First-principles data

Q: What does HSE06 give for missing O atom with 2 H atoms added, near the boundary of amorphous SiO<sub>2</sub> on amorphous InGaZnO<sub>4</sub> (0.3 angstroms inside the SiO<sub>2</sub> (amorphous) from interface 1) (remark: one site in one model; this method missed its lab check)?
A: The isotropic O-17 hyperfine coupling of the atom with the most spin (charge state +1) is -21.6 MHz.